First-principles data

crystal  case  method  remark  length of the shortest carbon–oxygen bond [Å]  max. C-O bond distance [Å]  d_C-C [Å]  vertical distance above the highest heavy atom of the adsorbate-free surface [Å]
Si(100)-(2×1), with one OH and one H on each dimer, and every OH on the same side of the row  C atom (in a molecule with no bond to the surface; bonded to 2 O and C) of intact adsorbed CF3COOH, coverage 0.85 per nm²  r2SCAN+rVV10  the surface is metastable, as it has a lower form; at best metastable, as a reacted form is lower  1.21  1.30  1.55  1.3